{"formula": "Ca2Pd2Sb", "sg": "Fdd2", "case": "(001) surface", "xc": "r2SCAN", "surface energy [J/m²]": 0.87}
{"formula": "triclinic Ga₃Mg₃N₅(100) slab", "sg": "No. 2", "xc": "r2SCAN", "remark": "perhaps lowered by a distortion", "surface energy [J/m²]": 1.24}
{"formula": "orthorhombic Ni₃Hf(100) slab", "sg": "No. 59", "case": "no spin", "xc": "r2SCAN+rVV10", "surface energy [J/m²]": 2.64}
{"formula": "NbPdB", "sg": "Pnma", "case": "(001) surface", "xc": "r2SCAN", "surface energy [J/m²]": 2.59}
{"formula": "tetragonal Ir₃WTi₄(001) slab", "sg": "No. 139", "xc": "r2SCAN", "surface energy [J/m²]": 2.53}
{"formula": "orthorhombic Mg₂Sc₂Y(021) slab", "sg": "No. 63", "xc": "PBEsol", "surface energy [J/m²]": 1.14}
{"formula": "orthorhombic Ga₃Mn₅(221) slab", "sg": "No. 65", "xc": "r2SCAN", "surface energy [J/m²]": 1.29}
{"formula": "monoclinic In₃Au₄Li₂(310) slab", "sg": "No. 12", "xc": "r2SCAN", "surface energy [J/m²]": 0.49}
{"formula": "triclinic Cd₄Ag₅Li(02-1) slab", "sg": "No. 2", "xc": "r2SCAN", "surface energy [J/m²]": 0.75}
{"formula": "tetragonal Cu₆ZrSi₂(112) slab", "sg": "No. 123", "xc": "RPBE", "surface energy [J/m²]": 1.14}
{"formula": "triclinic Ba₃Te₄O₁₁(1-10) slab", "sg": "No. 2", "xc": "r2SCAN+rVV10", "surface energy [J/m²]": 0.50}
{"formula": "triclinic Hf₁₅CuO₃₂(01-2) slab", "sg": "No. 1", "xc": "r2SCAN", "surface energy [J/m²]": 1.21}